Simulation summary

| Formula | Symmetry | System | Functional | Remark | Result |
|---|---|---|---|---|---|
| Cu5O3(01-12) slab | P-3m1 | - | DFT-r2SCAN | - | γ_surf 0.41 J m-2 |
| As4BeGa2Ge(102) slab | I-42m | - | r2SCAN+rVV10 | - | γ_surf 0.96 J m-2 |
| Y4Pt9Al24 | Amm2 | (100) surface | DFT-r2SCAN | - | γ_surf 1.38 J m-2 |
| MgMnMo3O8 | P63mc | - | r2SCAN+U | - | volume 11.2 Å^3/atom |
| GeNa4P4Sn3 | P3m1 | - | r2SCAN+rVV10 | - | energy relative to the most stable decomposition products 20 meV atom⁻¹ |
| Ga4O12Sc3Ti | P-1 | - | DFT-r2SCAN | - | ΔEf -2.87 eV per atom |
| N3OY4 | R-3m | - | r2SCAN+rVV10 | - | volume 14.3 Å^3/atom |
| ZrNbC2 | P63/mmc | (10-10) surface | DFT-r2SCAN | - | γ_surf 2.31 J m-2 |
| K2H(CN) | R3m | - | r2SCAN+rVV10 | - | volume 22.4 Å^3/atom |
| Ga2Os5Si6(001) slab | I4122 | - | r2SCAN+rVV10 | - | ionization potential 4.88 eV |
| Ga2N4SnZn | Pc | start: HSE06 | GW (G0W0@HSE06) | - | theoretical electronic band gap 2.62 eV |
| Au4SrZn2 | I4/mmm | - | DFT-r2SCAN | - | volume 19.1 Å^3/atom |
| CuPd(HCO3)(NO3)3 | P-1 | - | r2SCAN+U+rVV10 | - | total magnetic moment per atom 0.00 μB per atom |
| AsLaSe4Sr4 | I4/m | neutral selenium vacancy, Se-rich | r2SCAN+rVV10 | - | energy of formation 5.24 eV |
| KO4Te2Ti5 | P4/mmm | - | DFT-r2SCAN | - | total magnetic moment per atom 0.00 μB per atom |
| rocksalt NSc | Fm-3m | - | DFT-r2SCAN | - | shear modulus μ 169 GPa; Young's modulus of elasticity 401 GPa |
| AlGe8 | C2/m | - | DFT-r2SCAN | - | volume 22.8 Å^3/atom |
| InGa3Sb17 | P3m1 | - | r2SCAN+rVV10 | - | mean surface energy of the equilibrium morphology 0.45 J m-2; fractional area of the dominant set of symmetry-equivalent faces on the Wulff polyhedron 33 %; particle flatness (Wulff model) 1.34; crystal elongation from the Wulff construction 1; particle sphericity from the Wulff construction 0.91; 5 nm particle formation energy 0.092 eV per atom |
| Ge2KNaO3 | R32 | - | DFT-r2SCAN | - | ΔEf -1.58 eV per atom |
| BBe2N4P(213) slab | I-4 | - | DFT-r2SCAN | - | γ_surf 3.02 J m-2 |
| FO3VZn | Pmn21 | - | DFT-HSE06 | - | theoretical electronic band gap 2.84 eV |
| As9MgMnSb3Sn6Zn4 | P1 | - | r2SCAN+rVV10 | - | ρ_calc 5.35 g/cm3; energy relative to the most stable decomposition products 47 meV atom⁻¹; E_coh 3.05 eV per atom |
| O40Sn4Ti15W(10-1) slab | P1 | - | DFT-r2SCAN | may be polar | γ_surf 1.13 J m-2 |
| SbO(SO4)F | P21/c | - | r2SCAN+rVV10 | - | average electron effective mass 0.48 m₀ |